## gas-phase reaction Mg(nPr)Cl → MgCl + nPr
PBE0-D3(BJ) results
remark: not checked against measurements
bond dissociation enthalpy at 298 K: 227.7 kJ/mol
reaction entropy at 298 K and 1 bar: 156 J/(mol K)

## zincblende AsGa, arsenic-site fluorine (F_As), in its lowest form at each charge
DD-r²SCAN results
lowest principal value of the elastic dipole (positive if it expands the crystal) (charge 0): -12.5 eV
middle principal value of the elastic dipole (positive if it expands the crystal) (charge 0): -7.1 eV
highest principal value of the elastic dipole (positive if it expands the crystal) (charge 0): 1.8 eV